1. isolated slab with 6 metal-atom layers built from bulk P21/c Hf0.5Zr0.5O2 in the (010) orientation, alternating Hf and Zr planes, 2 O per surface per 27 Å² cell replaced by 2 F each: r²SCAN+rVV10 (remark: not checked against measurements) average bond distance in metal layer 1 counting inward from the surface (mean of top and bottom) 2.085 Å, average bond distance in metal layer 2 counting inward from the surface (mean of top and bottom) 2.134 Å, average bond distance in metal layer 3 counting inward from the surface (mean of top and bottom) 2.133 Å
2. RuCl(CO)3 on the Ru/Si-terminated CsCl-type RuSi(110) surface: r²SCAN+rVV10//rev-vdW-DF2 (remark: the same calculation in rev-vdW-DF2 missed its lab check; some starts fell apart, so it may be short-lived) formation energy (reference states: Ru(s), CH4(g), H2O(g), HCl(g), H2(g)) 4.04 eV
3. ZrB2 (space group #191), H hopping between interstitial positions, over-barrier hopping only, along the fastest axis, (001) in-plane: r²SCAN + harmonic transition-state theory (remark: not checked against measurements) log₁₀[D(100 °C)/(m² s⁻¹)] -13.2, log₁₀[D(400 °C)/(m² s⁻¹)] -10.2, log₁₀[D(800 °C)/(m² s⁻¹)] -8.8, activation energy for diffusion from the Arrhenius slope at 400 °C 0.50 eV, common logarithm of the diffusion frequency factor D₀ in m²/s at 400 °C -6.5
4. vapor-phase ligand metathesis of SiHCl3 with AlCl3 giving SiCl4 and AlHCl2: r²SCAN-D4//ωB97X-D3(BJ) (remark: not checked against measurements) ΔH‡ (298 K, singlet path, vs. separated reactants) 75.0 kJ/mol
5. SiFI adsorbed on Si-terminated IrSi(011) (axes b < a < c): r²SCAN+rVV10//rev-vdW-DF2 (remark: the same calculation in rev-vdW-DF2 missed its lab check) ΔE_form (ref. HF(g), SiH4(g), HI(g), H2(g)) -3.99 eV
6. V_O near the interface of SiO2 and Si3N4, with SiO2 on top, distance to interface 2 = 1.4 Å, in a-SiO2, Si coordination number 2: HISS (remark: one site in one model; shallow levels aren't counted; the defect moves or rebonds away from this site) thermodynamically stable charge state with EF at the valence band maximum of amorphous Si3N4 2 e, equilibrium charge state at EF = EC in a-Si3N4 0.00 e
7. gaseous Fe(PF3)4: PBE0-D3(BJ) d_min(Fe-P), central atom to ligand 2.110 Å, largest Fe-P separation between central Fe and a ligand P 2.146 Å, intrinsic atomic orbital charge on the central Fe 0.08 e, q_Bader(Fe), central atom 0.26 e
8. missing oxygen atom in an amorphous InGaZnO4 network quenched at 270 K/ps, S6 (168-atom structural model): DD-PBE0 (remark: a learned potential made the glass; not checked against measurements) percolation barrier for migration, referenced to the deepest site, charge +2 1.28 eV
9. ruthenium (10-10) surface, bare before adsorption, with 2.2 × 10¹⁴ O atoms/cm² adsorbed, reaction 1/2 O2(g) → O(surface), 0.92 nm² surface cell: rev-vdW-DF2//r²SCAN+rVV10 (remark: r2SCAN+rVV10 missed its lab check; r2SCAN+rVV10's magnetism here may be an artefact) mean energy of reaction for building up this coverage from zero -2.89 eV, mean energy of reaction for raising the coverage from 1.1 per nm² to this value -2.93 eV
10. amorphous mixed oxide of indium, gallium and zinc in the atomic proportions 2:1:1, O atom (bonded to 2 In and 1 Zn at 1.94 to 2.18 Å), pristine, quenched model 5: DFT (r2SCAN) (remark: such values missed their lab check; a learned potential made the glass; the sign means little, as η is near 1) ¹⁷O C_Q 5.16 MHz, quadrupolar asymmetry 0.98
11. one B-for-Si substitution 5.1 Å deep in PtSi(011) with Si termination, b < a < c setting: RPBE on rescaled rev-vdW-DF2 geometries (remark: the same calculation in rev-vdW-DF2 missed its lab check on pure metals) reaction energy of B-for-Si substitution by BH3 gas, with 3/2 H2(g) and solid Si as by-products 0.56 eV
12. amorphous ternary oxide containing gallium and zinc in a mole ratio of 5 to 1, Ga atom (bonded to 4 O; 3.27 Å from the defect) at an O vacancy holding two H (charge +2; as one H on metal and a hydroxyl; the missing O was bonded to 2 Ga and 2 Zn; nearest metals Ga at 1.8 Å, Zn at 2.2 Å, Ga at 2.3 Å, Zn at 2.5 Å and Ga at 3.2 Å): LAK on r²SCAN geometries (remark: such values missed their lab check; a learned potential made the glass) ⁷¹Ga quadrupolar coupling constant C_Q 15.0 MHz
13. fragmentation of gas-phase GeF(NH2)3⁺ to NH2⁺ and neutral GeF(NH2)2: ωB97M-V//ωB97X-D3(BJ) (remark: not checked against measurements) ΔE of dissociation at 0 K 5.71 eV
14. h-BN, Ru_i: DD-RSH-CAM (remark: a lower state may be missing; this method missed its lab check on levels) spectral width of the emission at T = 300 K (h⁺ capture, initial q = 0) 0.67 eV
15. In(acac)3 on hydroxyl-terminated α-Al2O3(0001) with 15.3 nm⁻² bridging OH, intact molecule, surface coverage 0.73 nm^-2: r²SCAN+rVV10 d_min(In_ads-O_surf) 2.22 Å, d_min(H···O) for O-H···O hydrogen bonds donated by the surface 1.82 Å, largest Δr(In–O) upon adsorption 0.224 Å
16. gas-phase ion-pair formation e⁻ + PH2(OSiMe3) → PH2⁻ + OSiMe3⁺ (rearranged) + e⁻: PBE0-D3(BJ)//ωB97X-D3(BJ) (remark: not checked against measurements) thermochemical threshold at 0 K 8.69 eV
17. missing Si atom close to the Si4O5N2/Si(001) heterointerface, 1.8 Å from interface 2 into the Si, bonded to 4 Si atoms: hybrid DFT (HSE06) (remark: one site in one model; one charge is only metastable; includes a wider rearrangement of the stack; not converged with the cell's size; this method missed its lab check; includes rebonding) vertical (Franck–Condon) transition level from charge state +2 to +1, above EV of Si 0.28 eV, ionic relaxation energy in charge state +1 after a vertical transition from charge state +2 0.41 eV, mass-weighted structural difference between the equilibrium geometries in charge states +2 and +1 16.1 amu^½ Å
18. gaseous c-C4H2F6, name: 1,1,2,2,3,3-hexafluorocyclobutane: ωB97M-V//ωB97X-D3(BJ) cation relaxation energy (E_rearranged − E_neutral geometry) -1.16 eV
19. OH-terminated amorphous SiO2 (4.1 OH nm⁻²), N atom (in C4H12NSi; bonded to 2 C and Si; accepting an H bond from O) of the adsorbed product of the step O-H* + SiMe2(NMe2)2 → O-SiMe2(NMe2)* + HNMe2, areal coverage of 0.69 per square nanometer: r²SCAN+rVV10 (remark: one small patch, and a learned potential made the glass; the surface is metastable, as it has a lower form; the product may have lower forms) bond distance R(N–C) 1.47 Å, bond distance R(N–Si) 1.77 Å, H···A hydrogen-bond length (accepted from O) 1.61 Å, z coordinate relative to the highest non-hydrogen atom of the slab without adsorbate 0.4 Å
20. gaseous La(SH)2, name: bis(sulfanyl)lanthanum: r²SCAN-D4//ωB97X-D3(BJ) (remark: not checked against measurements) vertical IE 5.79 eV, adiabatic ionization potential 5.62 eV, electron affinity (vertical) 1.03 eV
21. fcc Cu, Cu-vacancy-assisted migration of Cu-site Cr, path: the lowest for long-range travel: DFT (PBEsol) (remark: a rival form or path lies close; this method missed its lab check) migration volume (positive if pressure raises the barrier) 1.6 Å^3, dE_m/dε for in-plane biaxial strain, (111) plane (ε > 0 in tension, min. over orientations) -23 meV/%, strain derivative of the migration barrier for biaxial strain in the (111) plane (tensile positive), maximum over orientations -19 meV/%, (∂Em/∂ε)_min over orientations, uniaxial stress along [100], tension positive -64 meV/%, maximum strain derivative of the migration barrier over orientations, uniaxial stress along [100] (tensile strain positive) 35 meV/%
22. amorphous In-Ga oxide (In:Ga = 2:1), O atom (bonded to 1 In and 2 Ga at 1.87 to 2.17 Å), defect-free, quenched sample 2: LAK on r²SCAN geometries (remark: such values missed their lab check; a learned potential made the glass; the sign means little, as η is near 1) ¹⁷O C_Q -4.26 MHz
23. wurtzite CoO(0001) with 5.7 bridging OH per nm² (a model of cobalt's native oxide), reaction [C5H7O2]* + MoCl5 → Cl* + [C5H7O2]MoCl4* at a full inhibitor layer of acetylacetone (enol) (bound by Hacac + OH* → C5H7O2* + H2O; 2.8 per nm²), less one molecule per cell,, 1.40 nm² cell, gas at 10 Pa: transition-state theory on HSE06-D3(BJ)//r²SCAN+rVV10 (remark: not checked against measurements; in the adsorbed product the ligand only bridges to the surface; its electronic state is in doubt; other bonds change too; the product can fall back, so it assumes a further step that takes 1 s; with estimated vibrations) log10 of the site-normalized net reaction rate in s⁻¹ at 250 °C, with competing channels neglected -21.2, log10 of the site-normalized net reaction rate in s⁻¹ at 400 °C, with competing channels neglected -16.4, log10 of the site-normalized net reaction rate in s⁻¹ at 550 °C, with competing channels neglected -13.3
24. free-standing defect-free graphene with one Al adatom, at 4% biaxial tensile strain: HSE06+rVV10 on r²SCAN+rVV10 geometries (remark: the same calculation in r2SCAN+rVV10 missed its lab check) Eb at the lowest-energy site, relative to the free atom (positive = bound) 1.46 eV, ΔETS for atom permeation, referenced to the gas-phase atom 6.02 eV